DFT results

PBEsol predicts that GaIn4P2As3 (I-4m2) has a Hill shear modulus of 30.49 GPa, a Hill Young's modulus EH of 78.59 GPa, a C11 of 108.6 GPa, a C12 of 28.54 GPa, a C13 of 48.55 GPa and a C33 of 89.65 GPa.
SevenNet-0 (machine-learned potential) predicts that Lu6Al2O (Fm-3m) has a Hill shear modulus of 12.26 GPa, a Hill Young's modulus EH of 34.25 GPa, a C11 of 68.68 GPa, a C12 of 48.20 GPa, a C44 of 13.84 GPa and an isotropic Poisson ratio (VRH) of 0.396.
PET-OMAD-S (machine-learned potential) predicts that Sc6AlN7 (Immm) has a Hill shear modulus of 160.4 GPa, a Hill Young's modulus EH of 379.9 GPa, an isotropic Poisson ratio (VRH) of 0.184, an isotropic aggregate VP of 9.761 km s⁻¹, a transverse elastic wave velocity in the polycrystal of 6.071 km s⁻¹ and an elastic-constant Debye temperature TD of 902.4 K.
PET-MAD-S 1.6+D3(BJ) (machine-learned potential) gives CdHg2Zn3S6 (P3m1) a Hill shear modulus of 20.67 GPa, a Hill Young's modulus EH of 56.21 GPa, a C11 of 94.89 GPa, a C12 of 48.43 GPa, a C13 of 47.58 GPa and a C33 of 127.8 GPa.
PBEsol predicts that YVS4 (I4_1/amd) has a Hill shear modulus of 20.15 GPa, a Hill Young's modulus EH of 54.45 GPa, a C11 of 112.8 GPa, a C12 of 19.87 GPa and a C13 of 39.09 GPa.
LDA predicts that Cu3ScIn2O6 (C2/m) has a Hill shear modulus of 38.80 GPa, a Hill Young's modulus EH of 107.2 GPa, an ω_max(Γ) of the simulation cell of 693.5 cm⁻¹, a ΔE_mix vs. R-3m CuInO2 and R-3m CuScO2 of 25.36 meV atom⁻¹, an isotropic Poisson ratio (VRH) of 0.382 and an isotropic aggregate VP of 5.800 km s⁻¹.
PET-OMAD-S (machine-learned potential) gives LiBeP (F-43m) a Hill shear modulus of 68.59 GPa, a Hill Young's modulus EH of 162.7 GPa, a C11 of 181.7 GPa, a C12 of 38.56 GPa, a C44 of 66.66 GPa and an isotropic Poisson ratio (VRH) of 0.186.
PET-OMAD-S (machine-learned potential) gives Hg2Zn2Se3Te (Cm) a Hill shear modulus of 18.33 GPa, a Hill Young's modulus EH of 49.19 GPa, an isotropic Poisson ratio (VRH) of 0.342, an isotropic aggregate VP of 3.314 km s⁻¹, a transverse elastic wave velocity in the polycrystal of 1.625 km s⁻¹ and an elastic-constant Debye temperature TD of 181.6 K.
MACE-MPA-0 (machine-learned potential) predicts that La3AlS (Pm-3m) has a Hill shear modulus of 21.10 GPa, a Hill Young's modulus EH of 55.63 GPa, a C11 of 111.0 GPa, a C12 of 21.06 GPa, a C44 of 12.01 GPa and an isotropic Poisson ratio (VRH) of 0.318.
PET-OMat-S (machine-learned potential) predicts that Pd6InSn (Fm-3m) has a Hill shear modulus of 45.67 GPa, a Hill Young's modulus EH of 123.7 GPa, a C11 of 176.3 GPa, a C12 of 124.2 GPa, a C44 of 66.52 GPa and an isotropic Poisson ratio (VRH) of 0.354.
r²SCAN predicts that BaCa3Zn2 (P4mm) has a Hill shear modulus of 14.70 GPa, a Hill Young's modulus EH of 36.24 GPa, a C11 of 45.34 GPa, a C12 of 10.44 GPa, a C13 of 13.91 GPa and a C33 of 36.82 GPa.
PBEsol gives Ba2SnPbO6 (C2/m) a Hill shear modulus of 44.02 GPa, a Hill Young's modulus EH of 118.4 GPa, an ω_max(Γ) of the simulation cell of 660.2 cm⁻¹, an isotropic Poisson ratio (VRH) of 0.345, an isotropic aggregate VP of 4.888 km s⁻¹ and a transverse elastic wave velocity in the polycrystal of 2.376 km s⁻¹.
PET-MAD-S 1.6 (machine-learned potential) gives Sc3ZrSn2 (P-4m2) a Hill shear modulus of 43.32 GPa, a Hill Young's modulus EH of 107.9 GPa, a C11 of 109.7 GPa, a C12 of 53.09 GPa, a C13 of 40.21 GPa and a C33 of 151.6 GPa.
MACE-MPA-0 (machine-learned potential) gives NbAuAl2 (P4/mmm) a Hill shear modulus of 29.21 GPa, a Hill Young's modulus EH of 82.48 GPa, a C11 of 222.7 GPa, a C12 of 122.6 GPa, a C13 of 125.3 GPa and a C33 of 209.4 GPa.
PET-OMat-S (machine-learned potential) predicts that Mg2CdSc6Ga3 (Cmmm) has a Hill shear modulus of 26.17 GPa, a Hill Young's modulus EH of 68.88 GPa, an isotropic Poisson ratio (VRH) of 0.316, an isotropic aggregate VP of 4.773 km s⁻¹, a transverse elastic wave velocity in the polycrystal of 2.476 km s⁻¹ and an elastic-constant Debye temperature TD of 300.3 K.
MEAM (force field) gives Mn5Co (P-62m) a Hill shear modulus of 39.26 GPa, a Hill Young's modulus EH of 108.2 GPa, a C11 of 206.3 GPa, a C12 of 127.5 GPa, a C13 of 109.4 GPa and a C33 of 226.4 GPa.
PBEsol gives HgCdS2 (P3m1) a Hill shear modulus of 16.45 GPa, a Hill Young's modulus EH of 45.25 GPa, a C11 of 84.74 GPa, a C12 of 52.94 GPa and a C13 of 44.38 GPa.
MACE-MPA-0 (machine-learned potential) predicts that Cd4HgZnSe6 (P3m1) has a Hill shear modulus of 13.91 GPa, a Hill Young's modulus EH of 37.51 GPa, a C11 of 59.43 GPa, a C12 of 34.23 GPa, a C13 of 27.03 GPa and a C33 of 76.05 GPa.
PET-OMAD-S (machine-learned potential) gives Hf3TaBi2P2 (P3m1) a Hill shear modulus of 56.29 GPa, a Hill Young's modulus EH of 146.7 GPa, a C11 of 171.8 GPa, a C12 of 81.19 GPa, a C13 of 111.7 GPa and a C33 of 171.7 GPa.
PBEsol predicts that MgPb2SnSe4 (C2/m) has a Hill shear modulus of 28.44 GPa, a Hill Young's modulus EH of 72.83 GPa, an isotropic Poisson ratio (VRH) of 0.281, an isotropic aggregate VP of 3.653 km s⁻¹ and a transverse elastic wave velocity in the polycrystal of 2.017 km s⁻¹.
PET-OMAD-S (machine-learned potential) predicts that TiPdPb (F-43m) has a Hill shear modulus of 39.41 GPa, a Hill Young's modulus EH of 105.7 GPa, a C11 of 152.8 GPa, a C12 of 89.41 GPa, a C44 of 45.59 GPa and an isotropic Poisson ratio (VRH) of 0.341.
PBEsol predicts that PbRu2O6 (P-31m) has a Hill shear modulus of 43.09 GPa, a Hill Young's modulus EH of 112.4 GPa, a C11 of 224.2 GPa, a C12 of 126.7 GPa, a C13 of 60.32 GPa and a C33 of 81.44 GPa.
LDA predicts that MgGeN2 (P3m1) has a Hill shear modulus of 75.73 GPa, a Hill Young's modulus EH of 194.1 GPa, a C11 of 269.2 GPa, a C12 of 104.1 GPa and a C13 of 73.13 GPa.
EAM (force field) gives CoNiAgCu (Pmm2) a Hill shear modulus of 33.80 GPa, a Hill Young's modulus EH of 93.17 GPa, an isotropic Poisson ratio (VRH) of 0.378, an isotropic aggregate VP of 4.336 km s⁻¹, a transverse elastic wave velocity in the polycrystal of 1.919 km s⁻¹ and an elastic-constant Debye temperature TD of 273.7 K.